Compound & Case & Method & Remark & Bader charge of the attacked P [e] & Bader charge of the leaving O [e] & Bader charge of the molecule's S [e] & Bader charge of the transferred H [e] \\
\hline
borophosphosilicate glass (BPSG) with 3 B and 2 P atoms per 14 Si atoms (Si$_{28}$B$_6$P$_4$O$_{75}$ cell) & reaction P-O + H2S → P-SH + H-O of one molecule with one P-O bond, at the TS of one bond taken as typical, 1.56 Å long, attacked P 4-fold coordinated by O, leaving O attached to 1 P and 1 Si at 134° from the bond & r²SCAN+rVV10 & the glass is a bond-switching model; other bonds change too; the highest of 2 saddles; a higher saddle may lie on the way & 3.77 & -1.60 & -0.57 & 0.66 \\